Calculated properties

LAK on r2SCAN geometries run on amorphous InGaZnO4 (cooled at 3 K/ps), O atom (bonded to 3 In and 1 Ga at 1.94 to 2.24 Å), defect-free, quenched sample 4 (remark: such values missed their lab check; a learned potential made the glass) finished: nuclear quadrupole coupling constant C_Q of ¹⁷O = 1.33 MHz